First-principles data

When TeSe5 in P1 is calculated with MS2 (remark: doubtful: it includes the strain energy of another functional's geometry), the energy relative to the C2 order with 33% unlike pairs is -5.529 meV/atom.